First-principles data

Task: estimate the DFT (PBEsol) result for CoCu intermetallic in P-3m1.
Answer: enthalpy of formation 0.22 eV/atom

Task: estimate the r2SCAN meta-GGA result for the chromium boride CrB<sub>3</sub> in R-3m.
Answer: enthalpy of formation -0.19 eV/atom

Task: estimate the DFT (PBEsol) result for the lead zirconium selenide PbZrSe<sub>3</sub> in Amm2.
Answer: enthalpy of formation -0.82 eV/atom

Q: What does r2SCAN+D3(BJ) give for NbReS4 in R3m?
A: The enthalpy of formation is -0.87 eV/atom.

Task: estimate the SevenNet-0 (machine-learned potential) result for the calcium osmium fluoride CaOsF<sub>6</sub> in R-3m.
Answer: enthalpy of formation -2.39 eV/atom

Task: estimate the HSE06 hybrid DFT result for NiAu<sub>5</sub>In<sub>4</sub> intermetallic in C2/m.
Answer: enthalpy of formation -0.17 eV/atom

Q: What does optB88-vdW give for Y<sub>2</sub>In<sub>2</sub>B<sub>3</sub>N<sub>7</sub> in Imm2 (remark: doubtful: it includes the strain energy of another functional's geometry)?
A: The enthalpy of formation is -0.57 eV/atom.

Q: What does r2SCAN+rVV10 give for AlNbRu<sub>2</sub>Co<sub>2</sub> intermetallic in Imm2?
A: The enthalpy of formation is -0.06 eV/atom.